Computed values

With PET-MAD-S 1.6 (machine-learned potential), we obtain for NbSi6C3Ge4 (space group R3m) a formation energy of 0.3 eV atom⁻¹.

Calculations on tetragonal ScSbTe (space group P4/nmm, tetragonal) with hybrid DFT (HSE06) yield a formation energy of -1.0 eV atom⁻¹.

With PET-OMat-S (machine-learned potential), we obtain for trigonal PdNi$_{6}$Ag$_{2}$In$_{3}$ (space group P3m1, trigonal) a formation energy of 0.1 eV atom⁻¹.

Calculations on triclinic InGa$_{3}$PAs$_{2}$Sb (space group P1, triclinic) with LAK (remark: doubtful: it includes the strain energy of another functional's geometry) yield a formation energy of -0.4 eV atom⁻¹.